At the transition-state theory on r2SCAN+rVV10 level, the reaction Mg (adatom) + Al (top layer) → Mg (top layer) + Al (adatom) (an adatom's exchange into the top layer) on clean AlN(11-20) (1.07 nm² cell) (remark: not checked against measurements) shows a log k (base 10, s⁻¹), 1100 °C of 7.4, a log k (base 10, s⁻¹), 1350 °C of 8.3 and a log k (base 10, s⁻¹), 1600 °C of 8.9.
At the transition-state theory on r2SCAN+rVV10 level, the reaction N-H* + HfCl4 → N-HfCl3* + HCl (first ligand exchange) on aminated monoclinic HfO2(001), with 3.8 bridging NH2 and 3.8 bridging OH per nm² (lateral cell area of 1.06 nm²) (remark: this method missed its lab check on barriers; other bonds change too; the products lie above the transition state) shows a log₁₀ of the first-order rate constant for reaction from the adsorbed state, in s⁻¹, at 100 °C of -10.8, a log₁₀ of the first-order rate constant for reaction from the adsorbed state, in s⁻¹, at 200 °C of -5.8, a log₁₀ of the first-order rate constant for reaction from the adsorbed state, in s⁻¹, at 300 °C of -2.5 and a log₁₀ of the first-order rate constant for reaction from the adsorbed state, in s⁻¹, at 400 °C of -0.2.
According to transition-state theory on ωB97M-V//r2SCAN+rVV10, the reaction SiHCl3(g) → SiHCl2* + Cl* (dissociative adsorption) at the two atoms of one dimer (bare Ge and bare Ge) on otherwise H-passivated Si(001)-2×1 surface (lateral cell area of 2.36 nm²) (remark: r2SCAN+rVV10 missed its lab check on barriers) has a log₁₀ of the first-order rate constant for reaction from the adsorbed state, in s⁻¹, at 800 °C of 9.6 and a log₁₀ of the first-order rate constant for reaction from the adsorbed state, in s⁻¹, at 1000 °C of 9.9.
According to transition-state theory on RPBE//r2SCAN+rVV10, the etch step (*Si)SiHCl2 → *SiH + SiCl2(g) (SiCl2 leaving) on Si(111) surface with each topmost Si atom bonded to one H atom (1.15 nm² slab model) (remark: r2SCAN+rVV10 missed its lab check on barriers) has a log10 of the first-order rate constant (s⁻¹) for crossing the reaction barrier at 25 °C of -16.8, a log10 of the first-order rate constant (s⁻¹) for crossing the reaction barrier at 250 °C of -4.0 and a log10 of the first-order rate constant (s⁻¹) for crossing the reaction barrier at 600 °C of 2.8.